Calculated properties

crystal & symmetry & theory & result \\
\hline
BaCr(PO$_{4}$)$_{2}$ & C2/m & r²SCAN+U & electron effective mass along [100] 0.51 m0; b-axis electron effective mass 4.7 m0; electron effective mass perpendicular to the ab plane 44 m0 \\
Li2Sr3Si2 & Pbcm & r²SCAN & electron effective mass along [100] 0.38 m0; b-axis electron effective mass 0.85 m0; electron effective mass along [001] 0.91 m0 \\
RbKCdO$_{2}$ & I4mm & r²SCAN & m$_{e}$* (∥ ab) 1.1 m0; electron effective mass along [001] 0.46 m0 \\
ZnFe$_{3}$O(PO$_{4}$)$_{3}$ & P2$_{1}$/m & r²SCAN+U & b-axis electron effective mass 4.2 m0 \\
Sr$_{2}$InTaO$_{6}$ & I4/m & r²SCAN & m$_{e}$* (∥ ab) 0.69 m0; electron effective mass along [001] 0.73 m0 \\
Li$_{2}$CrTc$_{3}$O$_{8}$ & R3m & r²SCAN+U & m$_{e}$* (∥ ab) 5.0 m0; electron effective mass along [001] 2.5 m0 \\
PbCdOF2 & Cmcm & r²SCAN+rVV10 & b-axis electron effective mass 0.35 m0; electron effective mass along [100] 0.41 m0; electron effective mass along [001] 0.48 m0 \\
Na$_{2}$BeTiS$_{4}$ & I$\bar{4}$ & r²SCAN & m$_{e}$* (∥ ab) 2.0 m0; electron effective mass along [001] 2.3 m0 \\
SnV3Cl8 & R-3m & r²SCAN+U+rVV10 & m$_{e}$* (∥ ab) 3.0 m0 \\
BaCu2TiS4 & I222 & r²SCAN & electron effective mass along [001] 0.95 m0; electron effective mass along [100] 1.4 m0; b-axis electron effective mass 5.3 m0 \\
CrSnF4 & I41md & r²SCAN+U & m$_{e}$* (∥ ab) 2.7 m0; electron effective mass along [001] 4.6 m0 \\
TlIn$_{2}$IO$_{8}$ & Cmmm & r²SCAN & electron effective mass along [100] 0.16 m0; electron effective mass along [001] 0.20 m0; b-axis electron effective mass 0.24 m0 \\
Sm$_{2}$OSeF$_{2}$ & P6$_{3}$/m & r²SCAN & m$_{e}$* (∥ ab) 2.8 m0; electron effective mass along [001] 0.70 m0 \\
K$_{2}$Ba$_{3}$Br$_{8}$ & Cmmm & r²SCAN+rVV10 & electron effective mass along [100] 2.2 m0; electron effective mass along [001] 3.2 m0; b-axis electron effective mass 20 m0 \\
Tl$_{2}$HfSb$_{2}$O$_{6}$ & C2/m & r²SCAN+rVV10 & b-axis electron effective mass 0.19 m0; electron effective mass m$_{e}$* at 6° from a 0.62 m0; electron effective mass at 6° from the normal to the ab plane 1.0 m0 \\
CaAg$_{2}$SnS$_{4}$ & I$\bar{4}$2m & r²SCAN+rVV10 & m$_{e}$* (∥ ab) 0.29 m0; electron effective mass along [001] 0.26 m0 \\
C$_{17}$H$_{12}$ClNO$_{5}$ & P$\bar{1}$ & r²SCAN+rVV10 & electron effective mass along [100] 5.8 m0 \\
KAgOsBr$_{6}$ & P312 & r²SCAN+rVV10 & m$_{e}$* (∥ ab) 1.3 m0 \\
Na$_{10}$Co$_{4}$O$_{9}$ & P$\bar{1}$ & r²SCAN+U & electron effective mass at 29° from [11$\bar{1}$] 0.61 m0; electron effective mass at 17° from [1$\bar{1}$0] 0.66 m0; electron effective mass at 10° from [011] 0.71 m0 \\
SnTe$_{2}$S$_{6}$ & C2/m & r²SCAN+rVV10 & b-axis electron effective mass 0.20 m0; electron effective mass at 26° from [101] 0.25 m0; electron effective mass at 15° from [10$\bar{1}$] 1.4 m0 \\
Ba$_{2}$LaPaAs$_{4}$ & P2/m & r²SCAN+rVV10 & electron effective mass at 3° from [101] 0.31 m0; b-axis electron effective mass 0.33 m0; electron effective mass at 5° from [10$\bar{1}$] 1.1 m0 \\
CsCuF6 & R-3m & r²SCAN & m$_{e}$* (∥ ab) 5.8 m0; electron effective mass along [001] 8.8 m0 \\
CaPtGeO$_{6}$ & P$\bar{3}$1c & r²SCAN & m$_{e}$* (∥ ab) 5.4 m0 \\
CsLuZnS$_{3}$ & Cmcm & r²SCAN+rVV10 & electron effective mass along [100] 0.26 m0; electron effective mass along [001] 1.4 m0; b-axis electron effective mass 1.7 m0 \\
NaVBr$_{4}$ & P$\bar{1}$ & r²SCAN+U+rVV10 & electron effective mass at 23° from [1$\bar{1}$0] 4.1 m0; electron effective mass at 10° from [11$\bar{1}$] 10 m0; electron effective mass at 17° from [111] 19 m0 \\
Ga$_{2}$VMoO$_{6}$ & C2/c & r²SCAN+U & b-axis electron effective mass 13 m0; electron effective mass at 28° from the normal to the ab plane 27 m0; electron effective mass at 7° from [10$\bar{1}$] 34 m0 \\
Li3Ca2OsO6 & C2/m & r²SCAN & electron effective mass along [100] 3.7 m0 \\
Ba3MgMo2O9 & C2 & r²SCAN+U & b-axis electron effective mass 0.71 m0; electron effective mass at 20° from [101] 4.4 m0 \\
KAlH$_{4}$P$_{4}$O$_{14}$ & P$\bar{1}$ & r²SCAN+rVV10 & electron effective mass at 24° from [01$\bar{1}$] 0.50 m0; effective mass of electrons at an angle of 28° to the normal of the (100) plane 0.53 m0; electron effective mass at 8° from [101] 0.56 m0 \\
C$_{15}$H$_{24}$N$_{2}$O$_{4}$ & P1 & r²SCAN+rVV10 & electron effective mass m$_{e}$* at 8° from a 0.96 m0; m$_{e}$* at 8° from the (010) plane normal 1.6 m0 \\
WHBr6 & P-1 & r²SCAN+U+rVV10 & electron effective mass at 13° from [110] 1.6 m0; m$_{e}$* at 18° from c 2.9 m0; electron effective mass at 13° from [1$\bar{1}$1] 5.8 m0 \\
Ac3Mg2VO9 & P-3m1 & r²SCAN & m$_{e}$* (∥ ab) 1.8 m0; electron effective mass along [001] 6.4 m0 \\